Calculated properties

When one HCl molecule in densified vitreous SiO₂ (deepest energy well in a single cell, centered 3.01 Å from the closest atom of the undisturbed matrix, with a closest contact of 2.04 Å between H and O) is calculated with r2SCAN on r2SCAN+rVV10 geometries (remark: not checked against measurements; the glass is a bond-switching model; for the intact gas, which may also react with the glass), the solution energy E_sol (gas-phase reference, negative = bound) is 0.02 eV. When CH₃OH* dissociation to CH₃O* + H* at the (101̄1) surface of ruthenium is calculated with RPBE//rev-vdW-DF2, the forward barrier Ea,fwd, referenced to the adsorbed reactant is 0.70 eV and the ETS relative to the gas-phase reactant is 0.47 eV. When Mg solute atom at the [001] symmetric tilt Σ5 (310) grain boundary in face-centred cubic Cu (on the Cu site under the strongest compression, 1 solute/0.81 nm²) is calculated with r2SCAN meta-GGA (remark: this method missed its lab check), the E_seg vs. substitutional solute in bulk Cu (E_seg < 0: segregation favored) is 0.05 eV. When a freestanding ZrO₂ membrane with (010) faces and 6 cation layers, derived from the polar oIII polymorph (Pca2_1) (polar axis [001], H₂O-covered surfaces (4 H₂O/27 Å² each)) is calculated with r2SCAN on r2SCAN+rVV10 geometries (remark: the same calculation in r2SCAN+rVV10 missed its lab check), the surface energy γ (mean of both faces, relative to the crystal and free H2O at 0 K) is -0.9 J m⁻² and the adsorption energy per H₂O relative to the bare film (negative if favorable) is -1.144 eV. When an In atom (with a share of the trapped electrons; neighbours O at 2.09, 2.20, 2.37 and 2.59 Å; nearest metal Ga at 2.75 Å; 2.71 Å from the defect) at interstitial H (charge -1; as a hydroxyl; nearest metals Zn at 2.2 Å, In at 2.6 Å, Ga at 2.6 Å, In at 2.7 Å and In at 2.8 Å) in InGaZnO₄ (amorphous, quench rate = 3 K/ps) is calculated with r2SCAN meta-GGA (remark: a learned potential made the glass; metals trap two of the electrons, and in HSE06 such forms are almost never as stable as charge +1; includes a lasting rearrangement of the glass), the gain ΔNs in sphere-integrated s-state occupation, referenced to the same atom in the defect-free system is 0.24. When Si-site-doped SiGe (F-43m) with 2.2×10²⁰ Sb atoms per cm³ (0.926% of that sublattice) (ordered alloy supercell, periodic charge-neutral doping, pristine r2SCAN lattice constants, SOC not included) is calculated with LAK on r2SCAN geometries (remark: not checked against measurements), the penetration of the Fermi level into the conduction band of the impurity-free host with as many electrons in a uniform positive background is 0.103 eV. We ran RPBE//rev-vdW-DF2 on SiH₃SiH* → SiH₃* + SiH* on Si-terminated IrSi(011) (lattice parameters b < a < c) (remark: not checked against measurements) and found that its reaction energy with each species adsorbed separately is -0.86 eV. When rutile TiO2 ((100) film clamped to the lattice of RhO2, space group Pnn2, the ideal rutile cell's axes, single domain at 0 K and fixed strain) is calculated with DFT-LDA (remark: the same calculation in r2SCAN+rVV10 missed its lab check; the cell is polar, so this may be a frozen ferroelectric's response; undoped rutile TiO2 comes out much too soft), the large-signal out-of-plane permittivity over ±1 MV/cm is 144, the induced out-of-plane polarisation at a field of 1 MV/cm is 12.64 μC cm⁻² and the dielectric energy storage density under a field of 1 MV/cm perpendicular to the film is 6.42 J/cm³. When gallium at the aluminum position (Ga_Al) in Al₂MgO₄ spinel [Fd3̄m] (μi = μi(pure element) for every species) is calculated with r2SCAN with HSE06 band edges (remark: not checked against measurements), the defect formation energy at mid-gap is 3.16 eV and the equilibrium charge state for a mid-gap Fermi level is 0.00 e. We ran DD-PBE0 on F on O's site in amorphous In-Zn oxide (In:Zn = 2:1) (at an O site originally bonded to In at 2.11 Å, In at 2.14 Å, In at 2.16 Å, Zn at 2.39 Å) (remark: a learned potential made the glass; not checked against measurements; one site in one model) and found that its energy of reaction of ½F₂ with the oxygen vacancy of charge 0 to give a filled site of charge +1 (Fermi level at the bottom of the conduction band, negative if energetically favourable) is -5.23 eV and its energy of reaction of ½F₂ with the oxygen vacancy of charge +2 to give a filled site of charge +1 (Fermi level at the bottom of the conduction band, negative if energetically favourable) is -3.83 eV. We ran transition-state theory on rev-vdW-DF2//r2SCAN+rVV10 on (cyclopentadienyl)indium adsorbed on bare Mo(110) (1.12 nm² cell) (remark: this method missed its lab check on desorption; the adsorbed molecule has a nearly broken bond) and found that its Arrhenius activation energy Ea,des for desorption of the intact molecule, T = 250 °C is 2.34 eV, its log10 k_des (k_des in s⁻¹) for desorption of the intact molecule at 150 °C is -10.8, its log10 k_des (k_des in s⁻¹) for desorption of the intact molecule at 250 °C is -5.5, its log10 k_des (k_des in s⁻¹) for desorption of the intact molecule at 350 °C is -1.8 and its log10 k_des (k_des in s⁻¹) for desorption of the intact molecule at 450 °C is 0.7. When the reaction iPrOH → OiPr* + H* (by O-H scission, opening one of the surface's Si-N bonds; iPrOH = isopropanol) on a-Si₃N₄ surface bearing 4.3 NH₂ groups and 4.3 NH groups per nm² (1.16 nm² surface unit cell) is calculated with HSE06-D3(BJ)//r2SCAN+rVV10 (remark: r2SCAN+rVV10 missed its lab check on barriers; its edge-sharing tetrahedra may be unusually reactive; one patch of a glass that a learned potential made; the slab has a lower form), the surface reaction barrier starting from the adsorbed state is 1.40 eV and the energy of the transition state with respect to the separated reactants is 0.48 eV.